Calculated properties

Calculations on Ag2 supported on trimethylsilylated α-cristobalite SiO$_{2}$(101) with OSiMe3 and OH surface densities of 2.4 and 2.4 nm⁻², respectively (before reaction with the surface) with HSE06+D3(BJ)//r²SCAN+rVV10 (remark: the same calculation in r2SCAN+rVV10 missed its lab check; may include a change of the surface itself; an atom lies within the surface; the flat form isn't level) yield an energy change on going from the flat-lying to the heaped or upright form of -0.04 eV.
With DFT-PBEsol, we obtain for a 1T-HfS$_{2}$-monolayer-supported Nb2 cluster (before reaction with the surface) (remark: the same calculation in r2SCAN+rVV10 missed its lab check) an energy change on going from the flat-lying to the heaped or upright form of 2.99 eV.
Calculations on a 2-atom Mg cluster on hydroxylated α-Al2O3(0001), with 15.3 bridging OH per nm² (unreacted with the surface) with HSE06+D3(BJ)//r²SCAN+rVV10 (remark: the same calculation in r2SCAN+rVV10 missed its lab check; the flat form isn't level) yield an energy change on going from the flat-lying to the heaped or upright form of 0.02 eV.
Calculations on a 2-atom Ta cluster on bare β-Si3N4(0001) (unreacted with the surface) with rev-vdW-DF2 (remark: the same calculation in r2SCAN+rVV10 missed its lab check; an atom lies within the surface; the surface is metastable, as it has a lower form; the flat form isn't level) yield an energy change on going from the flat-lying to the heaped or upright form of 0.19 eV.